{"formula": "carborundum", "sg": "F-43m, no. 216", "case": "chromium on the silicon sublattice at the Si-core Lomer dislocation, Burgers vector 1/2⟨110⟩, line along ⟨110⟩, glide plane (001), core structure: 5/7 ring, one defect per 12.3 Å of line", "xc": "r²SCAN", "remark": "the crystal between the cell's cores is strongly sheared", "shortest bond length of Cr at the dislocation core in the 0 charge state [Å]": 1.98, "Loewdin partial charge of the chromium atom at the dislocation core, for overall defect charge 0 [e]": 1.11, "Hirshfeld μ(Cr), core site, charge state 0 [Bohr magnetons]": 2.12, "separation between the most favourable binding site and the centre of the dislocation core in charge state 0 [Å]": 1.9, "excess Voronoi volume of its most stable site in the clean dislocation core, for charge state 0 [%]": 14.5}